Simulation summary

[hybrid DFT (HSE06)] CoPt5 (Amm2) (remark: doubtful: it includes the strain energy of another functional's geometry): formation energy = -0.19 eV per atom
[hybrid DFT (HSE06)] As2In3P (P-3m1): formation energy = -0.07 eV per atom
[revTPSS] Mg8O16Si3Sn (Pm) (remark: doubtful: it includes the strain energy of another functional's geometry): formation energy = -2.70 eV per atom
[PBEsol+D3(BJ)] C4Se6 (P21/c) (remark: doubtful: it includes the strain energy of another functional's geometry): formation energy = 0.67 eV per atom